When hexagonal ZrZn$_{2}$ in P6/mmm, hexagonal is calculated with DFT-r2SCAN, the resistivity–mean free path product along the worst axis is 12.2 ×10⁻¹⁶ Ω m².
We ran DFT-r2SCAN on tetragonal Ir$_{3}$Ga in I4/mmm, tetragonal and found that its resistivity–mean free path product along the worst axis is 32.7 ×10⁻¹⁶ Ω m².
We ran DFT-r2SCAN on rhombohedral Cu$_{3}$Co$_{3}$S$_{8}$ in R$\bar{3}$m, rhombohedral and found that its resistivity–mean free path product along the worst axis is 23.7 ×10⁻¹⁶ Ω m².
We ran DFT-r2SCAN on hexagonal BaAl$_{3}$ in P6$_{3}$/mmc, hexagonal and found that its resistivity–mean free path product along the worst axis is 30.8 ×10⁻¹⁶ Ω m².
When monoclinic Ag$_{13}$Ga$_{5}$ in Pm, monoclinic is calculated with DFT-r2SCAN, the resistivity–mean free path product along the worst axis is 16.8 ×10⁻¹⁶ Ω m².
When monoclinic BaSr$_{2}$Au$_{2}$ in P2$_{1}$/m, monoclinic is calculated with DFT-r2SCAN, the resistivity–mean free path product along the worst axis is 40.0 ×10⁻¹⁶ Ω m².
When monoclinic Ni$_{3}$Au$_{2}$Zn$_{4}$ in C2/m, monoclinic is calculated with DFT-r2SCAN, the resistivity–mean free path product along the worst axis is 13.6 ×10⁻¹⁶ Ω m².
When tetragonal BaSn$_{2}$Sb$_{2}$ in I4/mmm, tetragonal is calculated with r2SCAN+rVV10, the resistivity–mean free path product along the worst axis is 107 ×10⁻¹⁶ Ω m².
We ran DFT-r2SCAN on monoclinic Mg$_{2}$Pd$_{3}$Zn$_{4}$ in C2/m, monoclinic and found that its resistivity–mean free path product along the worst axis is 12.9 ×10⁻¹⁶ Ω m².
When trigonal Pd$_{13}$Tl$_{9}$ in P$\bar{3}$m1, trigonal is calculated with DFT-r2SCAN, the resistivity–mean free path product along the worst axis is 25.9 ×10⁻¹⁶ Ω m².
When rhombohedral Ir$_{2}$PdSn$_{4}$ in R$\bar{3}$m, rhombohedral is calculated with DFT-r2SCAN, the resistivity–mean free path product along the worst axis is 38.4 ×10⁻¹⁶ Ω m².
When orthorhombic Sr$_{2}$Ca$_{5}$Sn$_{3}$N$_{2}$ in Cmmm, orthorhombic is calculated with DFT-r2SCAN, the resistivity–mean free path product along the worst axis is 360 ×10⁻¹⁶ Ω m².
We ran DFT-r2SCAN on monoclinic CuPdTe$_{2}$ in C2/m, monoclinic and found that its resistivity–mean free path product along the worst axis is 25.1 ×10⁻¹⁶ Ω m².
When tetragonal FeRuRh$_{6}$ in P4/mmm, tetragonal is calculated with DFT-r2SCAN, the resistivity–mean free path product along the worst axis is 8.81 ×10⁻¹⁶ Ω m².
When monoclinic Ba$_{3}$Au$_{4}$Ga$_{2}$ in C2/m, monoclinic is calculated with DFT-r2SCAN, the resistivity–mean free path product along the worst axis is 23.9 ×10⁻¹⁶ Ω m².
We ran DFT-r2SCAN on Ta2WGe6 in C222 and found that its resistivity–mean free path product along the worst axis is 35.5 ×10⁻¹⁶ Ω m².